DFT results

HSE06 gives Nb2Se3 [#11] a density of states N(E) averaged over approximately E_F ± 0.2 eV of 0.272 states/eV per atom.
PBEsol gives Co2PtPd [P4/mmm] a density of states N(E) averaged over approximately E_F ± 0.2 eV of 1.167 states/eV per atom, a spin polarisation of the electronic states near the Fermi level of -70.32 %, a largest on-site spin moment of 1.883 μ_B, a local orbital moment on the most magnetic species of 0.100 μ_B, a shear modulus (VRH average) of 115.0 GPa and a Hill-averaged Young's modulus of 295.9 GPa.
vdW-DF-C09 predicts that Ga5Ni2Pt2Ru [#99] (under 2 GPa pressure) has a density of states N(E) averaged over approximately E_F ± 0.2 eV of 0.434 states/eV per atom.
r2SCAN gives Ba3BiAs4 [Immm] (+2.25% uniaxial strain along [001]) (remark: doubtful) a density of states N(E) averaged over approximately E_F ± 0.2 eV of 0.301 states/eV per atom.